Computed values

Crystal; Symmetry; System; Theory; Remark; E_surf [J/m²]
CrMo3Nb4 (110) surface; P4/mmm, no. 123; 11.2-Å-thick slab; SOGGA; doubtful: it includes the strain energy of another functional's geometry; 2.94
ZrSnTe4; Imma; (110) surface, 11.2 Å film; MACE-MPA-0 (machine-learned potential); -; 0.17